Simulation summary

Within DFT (PBEsol), CsPbGaCl6 (P312) (on the lattice of CsPbInCl6) is found to have an average ε∞ of 2.886, a directionally averaged long-wavelength refractive index of 1.699 and a signed birefringence (nε − nω) of -0.194.

ScB3N4 (Pm, monoclinic) was studied in DFT (PBEsol) (remark: doubtful), where its average ε∞ equals 7.257 and its directionally averaged long-wavelength refractive index equals 2.694.

Within DFT (PBEsol), ordered Mg0.25Cd0.75Te (Amm2, orthorhombic) (remark: doubtful) is found to have an average ε∞ of 7.895 and a directionally averaged long-wavelength refractive index of 2.810.

Zn3SeTe2 (P63mc) was studied in SOGGA (remark: doubtful), where its average ε∞ equals 8.742 and its directionally averaged long-wavelength refractive index equals 2.957.

Within DFT (PBEsol), BaCa2PBi (P4mm, tetragonal) (remark: doubtful) is found to have an average ε∞ of 8.585 and a directionally averaged long-wavelength refractive index of 2.930.

sinoite (disilicon dinitride oxide) was studied in r2SCAN+D3(BJ), where its average ε∞ equals 3.194 and its directionally averaged long-wavelength refractive index equals 1.787. In experiments on it, the refractive index is 1.74 (sinoite, at 589 nm, least principal value).

BiRbFr2F6 (Fm-3m, cubic) was studied in DFT (PBEsol), where its average ε∞ equals 2.502, its directionally averaged long-wavelength refractive index equals 1.582 and its signed birefringence (nε − nω) equals 0.000.

ordered Cd0.25Zn0.75Se0.75Te0.25 (R3m, rhombohedral) was studied in r2SCAN+D3(BJ)-ATM (remark: doubtful), where its average ε∞ equals 6.870 and its directionally averaged long-wavelength refractive index equals 2.621.

Sr2Mg2SeS3 (Pmm2) was studied in r2SCAN meta-GGA, where its average ε∞ equals 4.607 and its directionally averaged long-wavelength refractive index equals 2.146.

Within DFT (PBEsol), ordered MgGeAs0.5P1.5 (C2, monoclinic) (remark: doubtful) is found to have an average ε∞ of 10.30 and a directionally averaged long-wavelength refractive index of 3.209.

GaBiO3 (Cm, monoclinic) (under an applied pressure of 12 GPa) was studied in DFT-LDA (remark: doubtful: the cell may not be fully relaxed), where its average ε∞ equals 6.013.

ordered ZnS0.75Se0.25 (P-4m2, tetragonal) was studied in r2SCAN meta-GGA (remark: doubtful: two programs disagree under PBEsol), where its average ε∞ equals 5.670, its directionally averaged long-wavelength refractive index equals 2.381 and its signed birefringence (nε − nω) equals -0.004.